In-Ga-O in the amorphous phase (In:Ga at. ratio 1:1), O atom (bonded to 1 In and 2 Ga at 1.82 to 2.11 Å) (the lower in coupling of 2 such), pristine structure from quench run 7; DFT (r2SCAN) (remark: such values missed their lab check; a learned potential made the glass); C_Q(¹⁷O) 5.06 MHz; quadrupolar asymmetry parameter ηQ 0.48
amorphous Ga2O3, Ga atom (bonded to 4 O; 3.36 Å from the defect) at interstitial H (charge -1; as a hydroxyl; nearest metals Ga at 2.5 Å, Ga at 2.5 Å, Ga at 2.7 Å, Ga at 2.9 Å and Ga at 3.1 Å); DFT (r2SCAN) (remark: not checked against measurements; a learned potential made the glass; metals trap two of the electrons; without the cell's charged background, about 0.2 eV higher per unit of positive charge; with the core hole its sign may differ); Ga 1s binding energy shift in the initial-state approximation, relative to the Ga mean in the pristine film -0.13 eV; Ga 1s binding energy shift without final-state effects, relative to the same atom in the absence of the defect -0.04 eV
(0001) surface of AlN with three fluorine atoms for every four outermost aluminum atoms, Cl atom (bonded to Ti, and to Al of the surface; one of 2 alike) of intact adsorbed TiCl4, surface concentration Γ = 1.00 nm⁻²; HSE06 ΔSCF on r²SCAN+rVV10 geometries (remark: its lab check passed, but had no case like this; the slab has an unscreened polarization field; the slab's own field lowers the top's lines by roughly 0.55 eV against the substrate's; a bond of the surface opens); binding energy Eb of the chlorine 2p3/2 level with respect to the vacuum level of the surface without adsorbates (calibrated to one measured line) 205.57 eV
amorphous In-Ga-Zn oxide (In:Ga:Zn = 3:1:1), O atom (bonded to 2 In and 1 Ga; 2.95 Å from the defect) at interstitial H (charge +1; as a hydroxyl; nearest metals Zn at 2.4 Å, Zn at 2.4 Å, In at 2.7 Å, In at 2.9 Å and Ga at 3.0 Å); HSE06 on r²SCAN geometries (remark: such values missed their lab check; a learned potential made the glass); C_Q(¹⁷O) 3.67 MHz